Ba2AgZn6Al in C2/m by DFT-r2SCAN (remark: metallic, and in good metals electrons carry most of the heat) → bulk/shear modulus ratio 2.68, longitudinal sound velocity vL 3.55 km s⁻¹, vt 1.77 km s⁻¹, mean acoustic wave velocity 1.99 km s⁻¹, Debye temperature (ΘD) 208 K, minimum lattice thermal conductivity κ_min 0.49 W/m-K
Cs2NbCl4F2 in I4/mmm by r²SCAN+rVV10 → ⟨μ_spin(Nb)⟩ including induced moments 1 Bohr magnetons
Na3PtRh3O8 in R-3m by DFT-r2SCAN → hole effective mass mh* in the (001) plane 6.3 mₑ, mh* (∥ c) 11 mₑ
CrNi5Zn4 in P4/mmm by DFT-r2SCAN → electronic DOS at the Fermi energy 0.47 per eV per atom
PaCuGeO in P4/nmm by DFT-r2SCAN → optical reflectivity R at 450 nm 38 %, optical reflectivity R at 550 nm 52 %, optical reflectivity R at 633 nm 59 %, optical reflectivity R at 650 nm 60 %
VFe6Si in P4/mmm by DFT-r2SCAN → imaginary dielectric function ε2 (interband only) at 0.5 eV 34, imaginary dielectric function ε2 (interband only) at 0.75 eV 45, imaginary dielectric function ε2 (interband only) at 1 eV 58, imaginary dielectric function ε2 (interband only) at 1.25 eV 44, imaginary dielectric function ε2 (interband only) at 1.5 eV 30, imaginary dielectric function ε2 (interband only) at 2 eV 28
Bi3Se2S2Cl in C2/m by r²SCAN + spin-orbit coupling → valence-band spin splitting 0.00 meV, coefficient α of the SOC-induced valence-band spin splitting 0.00 eV Å, spin-splitting energy ΔE (CB) 0.00 meV, SOC-induced spin-splitting parameter α (conduction band) 0.00 eV Å
BaPt2Si2 in Fddd by DFT-r2SCAN → ε′(633 nm) -5.2, absorptive part ε2 of the complex permittivity for 633 nm light 12